Al3 Ni2(10-12) [P-3m1, No. 164], outer planes as cut: Al/AlNi/AlNi/Al at depths of 0.0/0.7/1.3/2.0 Å, axes: 4.0 × 4.0 × 4.9 Å; RPBE//rev-vdW-DF2 (remark: not checked against measurements); electron work function 4.13 eV
Rh1 Si1(001) [Pnma, No. 62], outer planes as cut: Rh/Si/Si/Rh at depths of 0.0/0.9/1.7/2.6 Å, axes: 5.6 × 3.1 × 6.4 Å; rev-vdW-DF2 (remark: not checked against measurements); electron work function 4.82 eV
N1 Ti1 [Fm-3m, No. 225], crystal surface cut parallel to the (5 -1 1) plane, unreconstructed, vicinal to (100), lowest-energy edge termination in PBEsol at midway chemical potentials, whose least coordinated atom is N with 3 neighbours, with 0.5 more N atoms per period than the crystal and its terraces would have; r²SCAN+rVV10 on rescaled PBEsol geometries (remark: not checked against measurements); electron work function 3.95 eV
(110) surface of silver; r²SCAN+rVV10; electron work function 4.19 eV
W(110) with 1/4 ML of substitutional Ge in the topmost layer; DFT-PBEsol (remark: the added element's arrangement is assumed); electron work function 4.71 eV
Al3 Sc1(332), L12 structure, unreconstructed, vicinal to (111), lowest-energy edge termination in PBEsol at midway chemical potentials, whose least coordinated atom is Al with 7 neighbours, with 0.33 fewer Sc atoms per period than the crystal and its terraces would have; DFT-PBEsol (remark: not checked against measurements); electron work function 4.23 eV
Ni1 Si2(331) [Fm-3m, No. 225], outer planes as cut: Si/Si/Ni/Si at depths of 0.0/0.6/0.9/1.2 Å; optB88-vdW//rev-vdW-DF2 (remark: not checked against measurements); electron work function 5.04 eV; vs measured: Ni1 Si2 (Fm-3m): work function 5.03 eV
Ta [Im-3m, No. 229], crystal surface cut parallel to the (3 3 -2) plane, unreconstructed, vicinal to (110); RPBE on rescaled PBEsol geometries (remark: not checked against measurements); electron work function 3.79 eV
MoSi2, (1 1 -1) surface, C11b structure, unreconstructed, vicinal to (110), lowest-energy edge termination in PBEsol at midway chemical potentials, whose least coordinated atom is Si with 5 neighbours, with 1 more Si atom per period than the crystal and its terraces would have; RPBE on rescaled PBEsol geometries (remark: not checked against measurements); electron work function 4.24 eV
Ru(0001) with 1/4 ML of substitutional Sb in the topmost layer; RPBE (remark: the added element's arrangement is assumed); electron work function 4.33 eV
Rh2 Si1(101) [Pnma, No. 62], outer planes as cut: Si/Si/Rh/Rh at depths of 0.0/1.0/1.3/1.5 Å, axes: 5.5 × 3.9 × 7.4 Å; optB88-vdW//rev-vdW-DF2 (remark: not checked against measurements); electron work function 4.90 eV
Mo(110) with 1/4 ML of substitutional Ti in the topmost layer; r²SCAN+rVV10 (remark: the added element's arrangement is assumed); electron work function 4.68 eV
Pt2 Si1(103) [I4/mmm, No. 139], outer planes as cut: Pt/Pt/Si/Pt at depths of 0.0/0.9/1.3/1.8 Å, axes: 4.0 × 4.0 × 6.0 Å; r²SCAN+rVV10//rev-vdW-DF2 (remark: not checked against measurements); electron work function 5.35 eV; vs measured: Pt2 Si1 (I4/mmm): work function 5.6 eV (approximate mid-value of reported values)
Al1 Ni1 [Pm-3m, No. 221], crystal surface cut parallel to the (4 4 -1) plane, unreconstructed, vicinal to (110), lowest-energy edge termination in PBEsol at midway chemical potentials, whose least coordinated atom is Al with 7 neighbours, with 0.5 more Al atoms per period than the crystal and its terraces would have; LDA on rescaled PBEsol geometries (remark: not checked against measurements); electron work function 4.80 eV
Co1 Si2(132), fluorite structure, unreconstructed, terrace ending in a whole Si-Co-Si layer, vicinal to (111), second lowest-energy edge termination in PBEsol at midway chemical potentials, whose least coordinated atom is Si with 5 neighbours, stoichiometric; r²SCAN+rVV10 on rescaled PBEsol geometries (remark: not checked against measurements); electron work function 5.00 eV
Pt1 Si1(111) [Pnma, No. 62], outer planes as cut: Pt/Pt/Si/Pt at depths of 0.0/0.3/1.1/1.4 Å, axes: 5.7 × 3.6 × 6.0 Å; rev-vdW-DF2 (remark: not checked against measurements); electron work function 5.12 eV; vs measured: Pt1 Si1 (Pnma): work function 5.4 eV (approximate mid-value of reported values)
Rh(112) [Fm-3m, No. 225], unreconstructed, vicinal to (111); RPBE on rescaled PBEsol geometries (remark: not checked against measurements); electron work function 4.68 eV; vs measured: Rh (Fm-3m): work function 4.98 eV (thermionic)
Co1 Si1(310) [P2_13, No. 198], outer planes as cut: Co/Si/Co/Co at depths of 0.0/0.3/0.4/0.5 Å; RPBE//rev-vdW-DF2 (remark: not checked against measurements); electron work function 4.30 eV; vs measured: Co1 Si1 (P213): work function 4.87 eV (polycrystal)
Al1 Pd1(201) [P2_13, No. 198], outer planes as cut: Pd/Pd/Pd/Pd at depths of 0.0/0.2/0.6/0.8 Å; r²SCAN+rVV10//rev-vdW-DF2 (remark: not checked against measurements); electron work function 4.33 eV
Ni2 Si1(110) [Pnma, No. 62], outer planes as cut: Si/Ni/Ni/Ni at depths of 0.0/0.1/0.5/0.8 Å, axes: 5.0 × 3.7 × 7.0 Å; RPBE//rev-vdW-DF2 (remark: not checked against measurements); electron work function 4.70 eV; vs measured: Ni2 Si1 (Pnma): work function 4.9 eV
Al2 Pt1(100) [Fm-3m, No. 225], fluorite-type structure, 17.7 Å slab, relaxed in the 1×1 cell, cut between atomic planes 1.47 Å apart, with Pt outermost on one side and Al on the other; DFT (r2SCAN); electron work function (on the side cut with Pt outermost) 4.34 eV; electron work function (on the side cut with Al outermost) 3.94 eV
Si1 Ti1(111) [Pnma, No. 62], outer planes as cut: Si/Ti/Si/Ti at depths of 0.0/0.6/0.8/1.0 Å, axes: 6.5 × 3.6 × 5.0 Å; rev-vdW-DF2 (remark: not checked against measurements); electron work function 4.59 eV
Ir(701) [Fm-3m, No. 225], unreconstructed, vicinal to (100); RPBE on rescaled PBEsol geometries (remark: not checked against measurements); electron work function 5.22 eV; vs measured: Ir (fcc, Fm-3m): work function 5.3 eV (polycrystal)
bare NiSi(010), in the setting Pnma, whose b is the shortest axis; r²SCAN on r²SCAN+rVV10 geometries (remark: the thin slab distorts; the surface is metastable, as it has a lower form); electron work function 4.72 eV